Calculated properties

With r2SCAN+rVV10, we obtain for K2InAlS4 (I-4, no. 82) a total magnetic moment per atom of 0.0 Bohr magnetons per atom.
Calculations on K4MnSCl4 (P3m1) with r2SCAN+rVV10 yield a formation energy per atom of -2.0 eV/atom.
Calculations on LaCuCdAs2 (P3m1, no. 156) with r2SCAN+rVV10 yield a computed Eg of 0.3 eV.
Calculations on CsRbLu2O4 (Pnma) with HSE06 yield a total magnetic moment per atom of 0.0 Bohr magnetons per atom.
Calculations on GdScSi2 (Pmmn, no. 59) with PBE yield a G of 61 GPa and a tensile modulus of 150 GPa.
With HSEsol, we obtain for KAuTe2 (C2/m, no. 12) a total magnetic moment per atom of 0.0 Bohr magnetons per atom.
With optB86b-vdW, we obtain for P2Se3 (C2, no. 5) an area-normalized exfoliation energy of 21.1 meV Å⁻².
Calculations on half-Heusler MnPdTe with PBE yield a formation energy per atom of -0.2 eV/atom.
With r2SCAN, we obtain for Mn6RhIrN (Pmmm, no. 47) a mass density of 9.17 g cm⁻³, an E_coh of 4.49 eV/atom and a DOS at the Fermi level of 0.52 per eV per atom.
Calculations on EuB2O3F2 (Pnc2) with r2SCAN+U, with Eu²⁺ and U = 5 eV yield a lowest-lying empty 4f level position calculated with r2SCAN + Hubbard U of 13.4 eV and an energy position of the topmost occupied 4f state from r²SCAN+U of 2.6 eV.
Calculations on RuGe4P4 (P1, no. 1) with HSE06 yield a computed minimum direct band gap of 2.00 eV.
Calculations on Ba2MgAs2O6 (R-3m, no. 166) with r2SCAN+rVV10 yield a mass density of 5.50 g cm⁻³, an energy relative to competing phases of 72 meV atom⁻¹ and an E_coh of 5.11 eV/atom.
With PBE, we obtain for NaInTe2 (R-3m, no. 166) a mass density of 5.23 g cm⁻³, an E_coh of 2.59 eV/atom and a DOS at the Fermi level of 0.07 per eV per atom.
With r2SCAN+U, we obtain for FeGa2F9 (P-3m1, no. 164) a ΔV/V0 on Li insertion of -6.6 %, an average Li intercalation voltage of 3.19 V, an average binding energy of interstitial Li of 3.19 eV/atom, an inserted Li per f.u. of 1 and an E_hull of the Li-filled phase (that phase excluded from the hull) of 61 meV atom⁻¹.
With PBE, we obtain for Ru2OsIr3Zn2 (P-6m2, no. 187) a bulk elastic modulus of 268 GPa.
With PBE, we obtain for Ti4B2O3 (P-3m1) a volume of 9 Å3/atom.